First-principles data

We ran r2SCAN+rVV10 on a neutral Zn atom on In's site in clean InAs(001)-β2(2×4) (2.96 nm² cell) (remark: a carrier lies partly on the slab's underside) and found that its mean length of the Zn atom's bonds to the host (in the second atomic layer (a fourfold site)) is 2.52 Å, its mean length of the Zn atom's bonds to the host (in the second atomic layer (a threefold site)) is 2.42 Å, its mean length of the Zn atom's bonds to the host (in the fourth atomic layer) is 2.47 Å and its mean length of the Zn atom's bonds to the host (in the sixth atomic layer) is 2.46 Å.